Formula & Symmetry & System & Method & Result \\
\hline
ScSe & Fm$\bar{3}$m & lattice fixed to that of LaSe & PBEsol & average nearest-neighbor distance 3.009 angstrom; ⟨d$_{NN}$⟩ (Sc site, 6-fold coordination) 3.009 angstrom \\
CuAu-ordered InGaP2 & P-4m2 & +2% biaxial strain in the (001) plane, other dimensions held & PBEsol & average nearest-neighbor distance 2.451 angstrom; shortest In–neighbor distance in the first coordination shell 2.553 angstrom; d$_{max}$ from In to its first coordination shell 2.553 angstrom \\
zincblende AlAs & F$\bar{4}$3m & +1.6% axial strain along [001] at fixed cross-section & PBEsol & average nearest-neighbor distance 2.473 angstrom; shortest As–neighbor distance in the first coordination shell 2.473 angstrom; d$_{max}$ from As to its first coordination shell 2.473 angstrom \\
HfZrC2 & P4/mmm & on the lattice of HfTaC2 & PBEsol & average nearest-neighbor distance 2.250 angstrom; ⟨d$_{NN}$⟩ (Zr site, 6-fold coordination) 2.257 angstrom \\
CaCl$_{2}$ & Fm$\bar{3}$m & lattice fixed to that of SrCl$_{2}$ & PBEsol & average nearest-neighbor distance 2.990 angstrom; ⟨d$_{NN}$⟩ (Ca site, 8-fold coordination) 2.990 angstrom \\
Ga$_{2}$AlNAs$_{2}$ & I$\bar{4}$m2 & (001) in-plane biaxial strain of +2%, no out-of-plane cell relaxation & PBEsol & average nearest-neighbor distance 2.278 angstrom; shortest Al–neighbor distance in the first coordination shell 2.428 angstrom; d$_{max}$ from Al to its first coordination shell 2.428 angstrom \\
A15 V$_{3}$Co & - & lattice fixed to that of V$_{3}$Ir & PBEsol & average nearest-neighbor distance 2.434 angstrom; ⟨d$_{NN}$⟩ (Co site, 12-fold coordination) 2.644 angstrom \\
KCdBi & P4/nmm & lattice fixed to that of KCdSb & PBEsol & average nearest-neighbor distance 3.169 angstrom; ⟨d$_{NN}$⟩ (Bi site, 4-fold coordination) 2.998 angstrom \\
K4BeAs2 & R-3m & on the lattice of K4BeP2 & PBEsol & average nearest-neighbor distance 2.744 angstrom; average first-shell bond length around the As site 2.055 angstrom \\
Ti2AlB & P63/mmc & on the lattice of Ti2AlC & PBEsol & average nearest-neighbor distance 2.302 angstrom; ⟨d$_{NN}$⟩ (B site, 6-fold coordination) 2.132 angstrom \\
ordered Sn$_{0.5}$Ge$_{0.5}$O$_{2}$ & I$\bar{4}$m2 & (100) in-plane biaxial strain of -4.5%, no out-of-plane cell relaxation & PBEsol & average nearest-neighbor distance 1.872 angstrom; shortest Ge–neighbor distance in the first coordination shell 1.823 angstrom; d$_{max}$ from Ge to its first coordination shell 1.953 angstrom \\
TaSi2 & P6222 & on the lattice of CrSi2 & PBEsol & average nearest-neighbor distance 2.443 angstrom; ⟨d$_{NN}$⟩ (Ta site, 10-fold coordination) 2.499 angstrom \\